Computed values

Within r2SCAN meta-GGA, the (010) face of rubidium nickel oxide Rb4NiO4 [C2/m, monoclinic] (12.7 Å slab) is found to have a magnetization M of 0.22 μB per atom. the manganese iron germanide Mn3Fe2Ge3 [Fmmm, orthorhombic] was studied in TM, where its magnetization M equals 0.39 μB per atom. A (010) thin film of Fe-Ni compound Fe5Ni (roughly 15 Å in thickness, a {110} face of the cubic parent, outermost iron substituted with ruthenium) was studied in r2SCAN meta-GGA (remark: doubtful: the result may owe much to the strain of another method's geometry), where its magnetization M equals 1.92 μB per atom. Within HSEsol, orthorhombic perovskite RuCaO3(001) (5.3 Å slab) is found to have a magnetization M of 0.40 μB per atom.